Calculated properties

[SevenNet-l3i5+D3(BJ) (machine-learned potential)] W3MoS4Se4 (No. 8), +1.6% biaxial strain in the (100) plane: volume per atom = 19.0 A^3/atom
[DFT-PBE] CuAu-ordered AlGaAs2: lattice parameter a = 4.062 angstrom, c lattice constant = 5.736 angstrom, density = 4.325 g/cc, mean NN distance = 2.484 angstrom
[DFT-r2SCAN] In2AlPSb2 (C2/m): calculated band gap Eg = 0.00 eV
[RPBE] TiGe (No. 225): N(E) within ~0.2 eV of EF = 0.328 states/eV per atom, average vF = 3.463 10⁵ m/s
[PBE+U] Ca2Ni3O5 (No. 71): lattice parameter a = 3.134 angstrom, b-axis lattice constant = 4.033 angstrom, c lattice constant = 18.34 angstrom
[DFT-PBEsol] SiGeO4 (P63mc): density = 2.359 g/cc, mean NN distance = 1.638 angstrom
[DFT-PBE] K6NiBi3Sb2 (No. 59): volume per atom = 40.1 A^3/atom
[PET-OMAD-S (machine-learned potential)] BaHfPt2 (No. 38): volume per atom = 25.1 A^3/atom
[DFT (LDA)] MgZn2SeTe2 (No. 8): effective mass of electrons = 0.11 m0
[DFT-PBE] Nd2VCrO6 (No. 123): N(E) within ~0.2 eV of EF = 1.531 states/eV per atom, electron spin polarization in an energy window around EF = 80.86 %, largest atomic spin magnetic moment = 3.161 Bohr magnetons
[DFT-PBEsol] LuY (R-3m): N(E) within ~0.2 eV of EF = 1.403 states/eV per atom, average vF = 3.351 10⁵ m/s, energy difference ΔE with respect to the P-6m2 phase = 23.43 meV/atom
[DFT-PBE] ZrTa2C3 (No. 12), Immm order: volume per atom = 11.8 A^3/atom
[DFT-PBEsol] Be4La2YScO10 (No. 1), -2% uniaxial strain along [001]: energy difference ΔE with respect to the unstrained lattice = 2.138 meV/atom, stress along the uniaxial loading direction (positive for tension) = -3.132 GPa
[DFT-PBEsol] NaZn2 (No. 191): volume per atom = 18.0 A^3/atom
[PET-OMAD-S (machine-learned potential)] Ca2ZnH6 (No. 139) (remark: without LO-TO splitting): highest-frequency Γ mode without LO–TO splitting = 1391 1/cm
[rev-vdW-DF2] TaMoS2Se2 (No. 156), +3% biaxial strain in the (0001) plane, other dimensions held (remark: doubtful: the average over energy may be far from the value at the Fermi level itself, and can even change the other way): N(E) within ~0.4 eV of EF = 0.380 states/eV per atom
[DFT-PBE] CuFeC2O6 (R-3), on the lattice of MnFeC2O6: mean NN distance = 1.476 angstrom, average Cu-site bond length (6 nearest neighbors) = 2.264 angstrom
[DFT-PBE] ZrTaNbN3 (No. 38): N(E) within ~0.4 eV of EF = 0.323 states/eV per atom
[revPBE] rock-salt ZrN (Fm-3m): N(E) within ~0.2 eV of EF = 0.344 states/eV per atom, average vF = 9.933 10⁵ m/s
[DFT-PBEsol] TaNbN2 (P-6), +1.5% biaxial strain in the (0001) plane: strain perpendicular to the (0001) plane = -0.673 %
[PBE+D4] Ga4AsP3 (No. 215): volume per atom = 20.8 A^3/atom
[DFT-PBEsol] AgBiSeTe (No. 160): direction-averaged hole mass mh (harmonic mean) = 0.249 m0
[DFT-PBEsol] KPb2AsF2 (No. 187), at 2 GPa: lattice parameter a = 3.867 angstrom, c lattice constant = 10.15 angstrom, density = 7.152 g/cc, mean NN distance = 2.781 angstrom
[B3PW91] 3C-AlN, -0.75% uniaxial strain along [111]: calculated band gap Eg = 4.91 eV; vs expt.: unstrained AlN (zinc blende, F-43m): band gap = 5.34 eV (indirect)